DFT results

When the gas-phase reaction YCp2(SMe) → YCp2 + SMe is calculated with a collision-limit estimate on r2SCAN-D4//PBE0-D3(BJ) (remark: not checked against measurements), the log10 of an upper bound on the high-pressure rate constant in s⁻¹ at 200 °C is -22.5, the log10 of an upper bound on the high-pressure rate constant in s⁻¹ at 300 °C is -15.3 and the log10 of an upper bound on the high-pressure rate constant in s⁻¹ at 400 °C is -10.2.
We ran a collision-limit estimate on PBE0-D3(BJ) on the gas-phase reaction CrO2Et2 → CrO2Et + Et (remark: not checked against measurements) and found that its log10 of an upper bound on the high-pressure rate constant in s⁻¹ at 200 °C is 1.0, its log10 of an upper bound on the high-pressure rate constant in s⁻¹ at 300 °C is 4.3 and its log10 of an upper bound on the high-pressure rate constant in s⁻¹ at 400 °C is 6.7.
We ran a collision-limit estimate on r2SCAN-D4//PBE0-D3(BJ) on the gas-phase reaction ZrBr(NMe2)3 → Zr(NMe2)3 + Br (remark: not checked against measurements) and found that its log10 of an upper bound on the high-pressure rate constant in s⁻¹ at 200 °C is -34.0, its log10 of an upper bound on the high-pressure rate constant in s⁻¹ at 300 °C is -25.1 and its log10 of an upper bound on the high-pressure rate constant in s⁻¹ at 400 °C is -18.8.
We ran a collision-limit estimate on r2SCAN-D4//PBE0-D3(BJ) on the gas-phase reaction ZnCl(OEt) → Zn(OEt) + Cl (remark: not checked against measurements) and found that its log10 of an upper bound on the high-pressure rate constant in s⁻¹ at 200 °C is -31.0, its log10 of an upper bound on the high-pressure rate constant in s⁻¹ at 300 °C is -22.7 and its log10 of an upper bound on the high-pressure rate constant in s⁻¹ at 400 °C is -16.8.
We ran a collision-limit estimate on ωB97M(2)//PBE0-D3(BJ) on the gas-phase reaction Ru(C5Me5)2 → Ru(C5Me5) + C5Me5 (remark: not checked against measurements; far from the other functionals) and found that its log10 of an upper bound on the high-pressure rate constant in s⁻¹ at 200 °C is -47.0, its log10 of an upper bound on the high-pressure rate constant in s⁻¹ at 300 °C is -34.6 and its log10 of an upper bound on the high-pressure rate constant in s⁻¹ at 400 °C is -25.9.
We ran a collision-limit estimate on CCSD(T)//PBE0-D3(BJ) on the gas-phase reaction GaMe2I → GaMeI + Me (remark: not checked against measurements) and found that its log10 of an upper bound on the high-pressure rate constant in s⁻¹ at 200 °C is -15.8, its log10 of an upper bound on the high-pressure rate constant in s⁻¹ at 300 °C is -9.9 and its log10 of an upper bound on the high-pressure rate constant in s⁻¹ at 400 °C is -5.7.
We ran a collision-limit estimate on r2SCAN-D4//PBE0-D3(BJ) on the gas-phase reaction GaMe2F → GaMe2 + F (remark: not checked against measurements) and found that its log10 of an upper bound on the high-pressure rate constant in s⁻¹ at 200 °C is -45.0, its log10 of an upper bound on the high-pressure rate constant in s⁻¹ at 300 °C is -34.2 and its log10 of an upper bound on the high-pressure rate constant in s⁻¹ at 400 °C is -26.6.
We ran a collision-limit estimate on ωB97M-V//PBE0-D3(BJ) on the gas-phase reaction TeF → Te + F (remark: not checked against measurements; spin-orbit coupling is treated only roughly) and found that its log10 of an upper bound on the high-pressure rate constant in s⁻¹ at 200 °C is -22.8, its log10 of an upper bound on the high-pressure rate constant in s⁻¹ at 300 °C is -16.2 and its log10 of an upper bound on the high-pressure rate constant in s⁻¹ at 400 °C is -11.5.
When the gas-phase reaction Zr(MeCp)(NMe2)3 → Zr(MeCp)(NMe2)2 + NMe2 is calculated with a collision-limit estimate on r2SCAN-D4//PBE0-D3(BJ) (remark: not checked against measurements), the log10 of an upper bound on the high-pressure rate constant in s⁻¹ at 200 °C is -15.6, the log10 of an upper bound on the high-pressure rate constant in s⁻¹ at 300 °C is -9.4 and the log10 of an upper bound on the high-pressure rate constant in s⁻¹ at 400 °C is -5.1.
When the gas-phase reaction HfF4(PMe3) → HfF4 + PMe3 is calculated with a collision-limit estimate on PBE0-D3(BJ) (remark: not checked against measurements), the log10 of an upper bound on the high-pressure rate constant in s⁻¹ at 200 °C is 7.7, the log10 of an upper bound on the high-pressure rate constant in s⁻¹ at 300 °C is 9.4 and the log10 of an upper bound on the high-pressure rate constant in s⁻¹ at 400 °C is 10.7.
When the gas-phase reaction NbCl5 → NbCl4 + Cl is calculated with a collision-limit estimate on r2SCAN-D4//PBE0-D3(BJ) (remark: not checked against measurements), the log10 of an upper bound on the high-pressure rate constant in s⁻¹ at 200 °C is -16.0, the log10 of an upper bound on the high-pressure rate constant in s⁻¹ at 300 °C is -10.2 and the log10 of an upper bound on the high-pressure rate constant in s⁻¹ at 400 °C is -6.1.
When the gas-phase reaction ZrHCl3 → ZrHCl2 + Cl is calculated with a collision-limit estimate on CCSD(T)//PBE0-D3(BJ) (remark: not checked against measurements), the log10 of an upper bound on the high-pressure rate constant in s⁻¹ at 200 °C is -36.9, the log10 of an upper bound on the high-pressure rate constant in s⁻¹ at 300 °C is -27.5 and the log10 of an upper bound on the high-pressure rate constant in s⁻¹ at 400 °C is -20.8.
When the gas-phase reaction Cd(OiPr)2 → Cd(OiPr) + OiPr is calculated with a collision-limit estimate on CCSD(T)//PBE0-D3(BJ) (remark: not checked against measurements), the log10 of an upper bound on the high-pressure rate constant in s⁻¹ at 200 °C is -13.4, the log10 of an upper bound on the high-pressure rate constant in s⁻¹ at 300 °C is -7.6 and the log10 of an upper bound on the high-pressure rate constant in s⁻¹ at 400 °C is -3.5.
When the gas-phase reaction BCl2(NEt2) → BCl2 + NEt2 is calculated with a collision-limit estimate on r2SCAN-D4//PBE0-D3(BJ) (remark: not checked against measurements), the log10 of an upper bound on the high-pressure rate constant in s⁻¹ at 200 °C is -32.8, the log10 of an upper bound on the high-pressure rate constant in s⁻¹ at 300 °C is -23.6 and the log10 of an upper bound on the high-pressure rate constant in s⁻¹ at 400 °C is -17.1.
We ran a collision-limit estimate on r2SCAN-D4//PBE0-D3(BJ) on the gas-phase reaction CuCp(OH2) → CuCp + H2O (remark: not checked against measurements) and found that its log10 of an upper bound on the high-pressure rate constant in s⁻¹ at 200 °C is 4.6, its log10 of an upper bound on the high-pressure rate constant in s⁻¹ at 300 °C is 6.6 and its log10 of an upper bound on the high-pressure rate constant in s⁻¹ at 400 °C is 8.0.
We ran a collision-limit estimate on CCSD(T)//PBE0-D3(BJ) on the gas-phase reaction GeH2I2 → GeH2I + I (remark: not checked against measurements) and found that its log10 of an upper bound on the high-pressure rate constant in s⁻¹ at 200 °C is -12.2, its log10 of an upper bound on the high-pressure rate constant in s⁻¹ at 300 °C is -7.1 and its log10 of an upper bound on the high-pressure rate constant in s⁻¹ at 400 °C is -3.6.